Simulation summary

Calculations on BaSr2MnPHF4 in R3m with r2SCAN meta-GGA yield a ρ of 4.34 g cm⁻³, a formation energy with respect to competing phases of 59 meV per atom and an E$_{coh}$ per atom of 4.66 eV/atom.

Calculations on MnNi$_4$Be$_2$Ga in #123 with r2SCAN meta-GGA yield a magnetic moment of 0.00 μB per atom.

With r2SCAN meta-GGA, we obtain for Sr$_2$LaSi in #62 a ρ of 3.75 g cm⁻³, a formation energy with respect to competing phases of 127 meV per atom, an E$_{coh}$ per atom of 3.34 eV/atom and a D(E$_F$) of 0.33 per eV per atom.

Calculations on Mg$_8$VO$_9$ in #164 with r2SCAN meta-GGA yield a formation energy per atom of -2.89 eV/atom.